Calculated properties

Calculations on LiLa20Ag3S32 in I-4 with r²SCANh yield a calculated fundamental gap including spin–orbit effects of 2.49 eV, a calculated density of 5.17 g/cc and an energy above the convex hull of competing phases of 24 meV/atom.

With HSE, we obtain for Ga$_{7}$Mg$_{8}$Ag$_{16}$SbF$_{56}$ in C2/m a calculated fundamental gap including spin–orbit effects of 3.49 eV.